DFT results

SiPN3 (P21, no. 4) was studied in diffusion Monte Carlo on cohesion (with LDA's fixed nodes, against r2SCAN), where its DMC correction to the cohesive energy equals 0.01 eV per atom.
Within r2SCAN, potassium tetrahydridozincate (Pnma, no. 62) is found to have a net magnetic moment μ of 0.00 Bohr magnetons per atom.
Within HSE06, CaTe3O8 (C2/c, no. 15) is found to have a theoretical min. direct gap of 3.77 eV.
Within HSE06, Sr3GeBr2 (C2/m, no. 12) is found to have a theoretical min. direct gap of 0.96 eV.
ZrCa2O4 (101) (Pbam, no. 55) was studied in r2SCAN, where its γ_surf equals 1.21 J/m^2.
Ga2Co3Ge (Cmmm, no. 65) was studied in r2SCAN, where its largest atomic magnetic moment equals 0.76 μB, its saturation magnetization equals 0.32 T, its spin polarization ratio at the Fermi energy (absolute value) equals 24 % and its energy advantage of parallel spin alignment over the best alternative arrangement equals 18 meV per magnetic atom.
Within diffusion Monte Carlo on cohesion (with LDA's fixed nodes, against r2SCAN+rVV10), anti-K2NiF4-type Ca4Sb2O is found to have a DMC correction to the cohesive energy of -0.35 eV per atom.
Ag4NaF5 (I4/m, no. 87) (gap: HSE06, wavelength: 589, thickness: 500) was studied in r2SCAN+rVV10 with independent particles and HSE06's gap, where its polarization anisotropy of the absorption onset equals 0.54 eV, its α(589 nm) equals 2.73 per μm, its maximum theoretical power conversion efficiency (PCE) of a solar absorber layer 500 nm thick equals 22.1 % and its high-frequency dielectric constant ε_∞ in the independent-particle approximation equals 3.92.
Os4TaTi5 (01-18) (R-3m, no. 166) was studied in r2SCAN, where its work function equals 3.71 eV.
The (20-25) surface of Mn3C2 (R-3c) was studied in r2SCAN, where its γ_surf equals 1.98 J/m^2.
LiNbO2 (P63/mmc) was studied in DD-RSH-CAM with spin-orbit coupling, where its theoretical excess of the smallest direct bandgap over the fundamental bandgap at the DD-RSH-CAM level equals 0.00 eV.
Within HSE06, with r2SCAN's spin-orbit correction, Ca2PbSnTe4 (R-3m) (light: 520, lifetime: 1, gap: HSE06, bands: semilocal) is found to have a theoretical absorber band gap in the cell of 1.09 eV.